Simulation summary

According to r2SCAN+SOC, a niobium atom occupying a scandium lattice site in rhombohedral Co3 Hf2 Sc2 (No. 166) (1/8 substitution) has a density of states within about 0.4 eV of the Fermi energy of 0.590 states/eV per atom.

At the HSE06 level, the (100) surface of GaAlAs2 (Imm2) (7.4 Å film) (remark: doubtful: this k-mesh is coarse for a metal) shows an E_vac − EF of 5.67 eV.